We ran HSE03 on a (1 0 0) slab of monoclinic ZrTi4Ir (#12) (film 8.1 angstroms in thickness) and found that its theoretical band gap is 0.0 eV.
When tetragonal Ni3Pt5Si8Ge8 (#139) is calculated with HSE06, the theoretical band gap is 0.0 eV.
We ran AM05 on a (11-20) slab of trigonal ZrMo2SiC4 (#156) (film 8.5 angstroms in thickness) and found that its theoretical band gap is 0.0 eV.
We ran HSE06 on monoclinic Sr2CaIn2As4 (#12) and found that its theoretical band gap is 0.6 eV.
When a (0 0 1) slab of orthorhombic Rh2Si (#62) (film 11.1 angstroms in thickness) is calculated with HSE06, the theoretical band gap is 0.0 eV.
When a (1 1 0) slab of orthorhombic AgHS (#40) (film 8.6 angstroms in thickness) is calculated with HSE06, the theoretical band gap is 2.8 eV.
When tetragonal TiNbAu8 (#83) is calculated with HSE06, the theoretical band gap is 0.0 eV.
We ran HISS on rhombohedral ScZrN2 (#166) and found that its theoretical band gap is 0.0 eV.
When a (0 1 0) slab of orthorhombic CuZn3Ga (#63) (film 11.5 angstroms in thickness) is calculated with r2SCAN, the theoretical band gap is 0.0 eV.
We ran PBEsol on a (1 1 0) slab of tetragonal YSc2Al (#99) (film 4.7 angstroms in thickness) and found that its theoretical band gap is 0.0 eV.
We ran PBEsol on HfTi3Mn2 (P4/mmm) and found that its theoretical band gap is 0.0 eV.
We ran HSE06 on Ta6Nb5 (C2/m) and found that its theoretical band gap is 0.0 eV.
When a (1 0 1) slab of tetragonal Fe5Al4Si (#123) (film 5.5 angstroms in thickness) is calculated with PBEsol, the theoretical band gap is 0.0 eV.
When a (10-10) slab of hexagonal MgZnSSe (#186) (film 10.4 angstroms in thickness) is calculated with HSE06, the theoretical band gap is 2.9 eV.
When a (11-20) slab of hexagonal PtPd (#187) (film 12.2 angstroms in thickness) is calculated with HSE12, the theoretical band gap is 0.0 eV.
We ran r2SCAN on a (1 0 0) slab of tetragonal HfRuNiSi2 (#119) (film 7.6 angstroms in thickness) and found that its theoretical band gap is 0.0 eV.